{"formula": "polar orthorhombic hafnium oxide", "sg": "Pca21", "case": "substitutional Y impurity at the Hf site paired with a substitutional La impurity at the Hf site, charge -1, spin 1/2, about C1 symmetry, nucleus: O with 3 Hf at 2.11 to 2.24 Å and 1 La at 2.43 Å, 4.59 Å from the atom with the most spin", "xc": "PBEsol on HSE06 geometries", "remark": "this charge is never the stable one; the electron may be partly the host's own", "isotropic ¹⁷O hyperfine constant A_iso [MHz]": -2.55, "axial component of the ¹⁷O hyperfine tensor, (A∥ − A_iso)/2 [MHz]": -4.54, "¹⁷O CQ [MHz]": -1.38, "integrated spin magnetization in the atom's Voronoi volume [electrons]": 0.028}